Calculated properties

compound & case & method & remark & result \\
\hline
hydroxylated monoclinic HfO2(-111), with 2.3 terminal OH and 2.3 bridging OH per nm² & Hf atom (bonded to 3 N and 5 C) of intact adsorbed HfCp(NMe2)3, coverage 0.76 per nm² & r²SCAN+rVV10 & - & shortest Hf–N bond 2.05 Å; longest Hf–N bond 2.19 Å; shortest Hf–C bond 2.52 Å; longest Hf–C bond 2.54 Å; z coordinate relative to the highest non-hydrogen atom of the slab without adsorbate 2.6 Å \\
β-Si$_3$N$_4$ (0001) with surface densities of 6.0 nm⁻² for NH$_2$ and 6.0 nm⁻² for NH & Hf atom (in F5H5HfN3W; bonded to 3 N and F, and to 3 N of the surface) of the adsorbed product of the step Hf-N-H* + WF6 → Hf-N-WF5* + HF (earlier: HfCl4 binds at N-H and loses Cl as HCl, then NH3 replaces the grafted group's Cl with NH2, releasing HCl (three times)), areal coverage of 0.67 per square nanometer & r²SCAN+rVV10 & the product may have lower forms & shortest Hf–N bond 2.07 Å; longest Hf–N bond 2.33 Å; r(Hf-F) 2.26 Å; closest Hf–N contact distance to the surface 2.17 Å; maximum Hf–N bond distance to the substrate 2.36 Å; z coordinate relative to the highest non-hydrogen atom of the slab without adsorbate 0.8 Å \\
bare (0001) surface of α-Al$_2$O$_3$ & Hf atom (in C9H24HfN3; bonded to 3 N, and to 3 O of the surface) of the adsorbed product of the step Hf(NEtMe)4 → Hf(NEtMe)3* + NEtMe*, areal coverage of 0.73 per square nanometer & r²SCAN+rVV10 & the product may have lower forms & shortest Hf–N bond 2.00 Å; longest Hf–N bond 2.29 Å; closest Hf–O contact distance to the surface 2.14 Å; maximum Hf–O bond distance to the substrate 2.28 Å; z coordinate relative to the highest non-hydrogen atom of the slab without adsorbate 1.6 Å \\
Ru(0001), with a full layer of H in fcc hollows & Hf atom (bonded to 4 N, and to 2 Ru of the surface) of intact adsorbed Hf(NMe2)4, coverage 0.99 per nm² & r²SCAN+rVV10 & partly dissociated, with a bond stretched by over 18%; a bond of the surface opens & shortest Hf–N bond 2.04 Å; longest Hf–N bond 2.52 Å; closest Hf–Ru contact distance to the surface 3.09 Å; maximum Hf–Ru bond distance to the substrate 3.22 Å; z coordinate relative to the highest non-hydrogen atom of the slab without adsorbate 2.9 Å \\
clean Mo(110) & Hf atom (in C6H18HfN3; bonded to 3 N, and to 2 Mo of the surface) of the adsorbed product of the step Hf(NMe2)4 → Hf(NMe2)3* + NMe2*, areal coverage of 0.89 per square nanometer & r²SCAN+rVV10 & the product may have lower forms & shortest Hf–N bond 2.05 Å; longest Hf–N bond 2.16 Å; closest Hf–Mo contact distance to the surface 2.82 Å; maximum Hf–Mo bond distance to the substrate 3.49 Å; z coordinate relative to the highest non-hydrogen atom of the slab without adsorbate 2.5 Å \\
hydroxylated monoclinic ZrO$_2$ ($\bar{1}$11) facet with 4.5 μ-OH groups per nm² & Hf atom (in C9H24HfN3; bonded to 3 N, and to 2 O of the surface) of the adsorbed product of the step O-H* + Hf(NEtMe)4 → O-Hf(NEtMe)3* + HNEtMe, areal coverage of 0.75 per square nanometer & r²SCAN+rVV10 & the product may have lower forms & shortest Hf–N bond 2.07 Å; longest Hf–N bond 2.20 Å; closest Hf–O contact distance to the surface 1.90 Å; maximum Hf–O bond distance to the substrate 2.19 Å; z coordinate relative to the highest non-hydrogen atom of the slab without adsorbate 1.2 Å \\